Nd<sub>2</sub>TeS<sub>2</sub> (space group P-3m1), (01-13) face | r2SCAN | surface energy: 0.60 J/m2